Calculated properties

## amorphous In-Ga-Zn oxide (In:Ga:Zn = 1:1:4), O atom (neighbours Ga at 1.91 Å (which has 4 O), Ga at 1.91 Å (4 O), Zn at 2.08 Å (4 O), In at 2.31 Å (5 O)), defect-free, quenched sample 2
r2SCAN meta-GGA results
remark: not checked against measurements; a learned potential made the glass
O 1s XPS binding energy shift (initial-state approximation) referenced to the mean of all O sites in the defect-free film: 0.76 eV

## conversion of [ScCl(H<sub>2</sub>O)<sub>7</sub>]²⁺ to [ScCl<sub>2</sub>(H<sub>2</sub>O)<sub>5</sub>]⁺ in water by uptake of one Cl⁻ ion and loss of 2 H<sub>2</sub>O
ωB97M-V/SMD//B3LYP-D4 with 12 explicit outer waters plus a DLPNO-CCSD(T) correction found without them results
remark: the same calculation in ωB97M-V/SMD missed its lab check; the method's mean absolute error on like measurements is 2.3 log units
decadic logarithm of the complexation constant at 25 °C: 3.4

## Mo (Im-3m, no. 229), Ga_Mo at the unstable stacking fault along the 1/2[11-1] slip path on (112)
RPBE on r²SCAN geometries results
remark: not checked against measurements
segregation energy at the site closest to the fault plane (negative = bound): -0.614 eV

## CN on the mixed nitrogen/titanium-terminated TiN (100) surface
rev-vdW-DF2 results
remark: this method missed its lab check
energy of formation from CH<sub>4</sub>(g), NH<sub>3</sub>(g) and H<sub>2</sub>(g): 2.32 eV

## Mo(110)/BCC Ta(110) coincidence interface doped with S, 1 solute per 0.63 nm², 9:8 surface unit cell match, twist angle 19.5°, Ta strain 1.1% and 1.1%
RPBE results
remark: not checked against measurements; an idealized interface, with no sites tried inside the Ta; an atom of the conductor has entered the other material
ΔE<sub>seg</sub> for the most stable segregation site, bulk Mo substitutional reference (negative = attractive): -2.10 eV

## clean copper (111) surface, reaction [C8H20NSi]* + HfCp(NMe2)3 → NMe2* + [C8H20NSi]Hf(C5H5)(NMe2)2* (HfCp(NMe2)3 = (cyclopentadienyl)tris(dimethylamido)hafnium) at a full inhibitor layer of butyl(dimethylamino)dimethylsilane (bound by SiMe2(nBu)(NMe2) → SiC8H20N* + ½ H2; 1.3 per nm²), in-plane cell area 1.48 nm², pressure of the gas 10 Pa
transition-state theory on r²SCAN+rVV10 results
remark: not checked against measurements; a structure isn't fully relaxed; from a constrained structure, not a true saddle; with estimated vibrations
log10 of the pre-exponential factor for the reaction from the adsorbed state in s⁻¹ at 250 °C: 12.7
log10 of the first-order rate constant for reaction of the adsorbed species, in s⁻¹, at 250 °C: -13.5

## C54 TiSi<sub>2</sub> (Fddd, no. 70), Cr<sub>Ti</sub>-V<sub>Ti</sub> associate, at the energy minimum of the migration path
r2SCAN meta-GGA results
remark: a rival form or path lies close; not checked against measurements
lowest principal value of the force dipole tensor (positive when it dilates the crystal): -13.6 eV
P<sub>2</sub>, elastic dipole tensor eigenvalue with P<sub>1</sub> ≤ P<sub>2</sub> ≤ P<sub>3</sub> (positive for expansion): -10.9 eV
largest principal value of the elastic dipole tensor (positive for lattice expansion): -7.3 eV

## diamond cubic Si (Fd-3m, no. 227), Ag<sub>Si</sub> defect, overall spin moment 2 μB when the defect charge is +1, 1 μB when it is 0
r2SCAN meta-GGA results
remark: the spin is unsure; this method missed its lab check
E(+1/0) - E<sub>VBM</sub>: 0.15 eV
E<sub>CBM</sub> - E(+1/0): 0.63 eV
observed: Si (Fd-3m): defect level above the valence band = 0.32 eV (for Ag, donor), defect level below the conduction band = 0.79 eV (for Ag, donor)

## α-quartz SiO<sub>2</sub> (P3<sub>2</sub>21, no. 154), Mg<sub>Si</sub> defect, overall spin moment 0 μB when the defect charge is 0, 1 μB when it is -1
r2SCAN meta-GGA results
remark: it has rearranged away from the named sites; the spin is unsure; a lower electronic state was found; one vibration describes it poorly; such values missed their lab check
Huang–Rhys factor S for relaxation in charge state 0 from the geometry of charge state -1: 9.9
energy of the effective phonon mode at charge 0, 1D configuration coordinate for the 0/-1 transition: 41 meV
Huang–Rhys factor S for relaxation in charge state -1 from the geometry of charge state 0: 160
energy of the effective phonon mode at charge -1, 1D configuration coordinate for the 0/-1 transition: 33 meV

## polar orthorhombic (Pca21) Hf0.5Zr0.5O2 with Ce on 3.12% of the cation sites, stress-free, one quasi-random Zr16Hf15CeO64 cell
r²SCAN+rVV10 results
remark: not checked against measurements
direction-averaged optical permittivity: 4.97

## gaseous GeMe2(NH2), name: amidodimethylgermanium
ωB97M-V//ωB97X-D3(BJ) results
Ge 4p component of the MO hosting the attached electron after geometry relaxation of the anion: 53 %
Ge 4s component of the MO hosting the attached electron after geometry relaxation of the anion: 21 %
C 2p component of the MO hosting the attached electron after geometry relaxation of the anion: 10 %
H 1s component of the MO hosting the attached electron after geometry relaxation of the anion: 8 %
root-mean-square (RMS) radius of the orbital occupied by the extra electron in the geometry-optimized anion: 2.0 Å

## one F atom replacing one O atom in amorphous In-Ga oxide (In:Ga atomic ratio 3:1), on a threefold-coordinated O site with Ga (1.84, 1.88 Å) and In (2.18 Å) neighbors in the pristine host
HISS results
remark: a learned potential made the glass; not checked against measurements; one site in one model
ΔE for filling V_O with ½F<sub>2</sub> (q = 0 → +1, E<sub>F</sub> = E<sub>CBM</sub>, negative if favorable): -4.59 eV
ΔE for filling V_O with ½F<sub>2</sub> (q = +2 → +1, E<sub>F</sub> = E<sub>CBM</sub>, negative if favorable): -4.94 eV